DFT results

Crystal & System & Functional & Remark & Result \\
\hline
Ta substitution for Cu at the (112)[11̄0] symmetric tilt GB in CuAl₂ (θ phase) & replacing Cu at the most open boundary site, coverage of one solute atom per 0.83 nm² & r2SCAN & not checked against measurements & energy of the segregated solute minus that of the solute on a substitutional site in bulk CuAl₂ -1.33 eV \\
Co substituting for Al at the coincidence interface of Al-terminated θ-CuAl2(001) with N-terminated WC-type TaN(0001) & one solute atom per 1.08 nm², matched at 3:15 surface cells, rotated by 15°, TaN strained by 0.1% and -3.7% & r2SCAN & not checked against measurements; an idealized interface, with no sites tried inside the TaN & segregation energy at the most stable site, relative to a substitutional site in bulk CuAl₂ (negative = favorable segregation) -1.09 eV \\